First-principles data

Cd2 Ir1 [#225] by WC -> atomic volume 20.8 Å3/atom
Ge6 Si1 Sn1 [#82] by SevenNet-0 (machine-learned potential) -> atomic volume 24.6 Å3/atom
W6SiAs [Pm-3] by LAK -> atomic volume 15.5 Å3/atom
Mg1 Ni2 Ta1 [#225] by DFT-LDA -> atomic volume 13.2 Å3/atom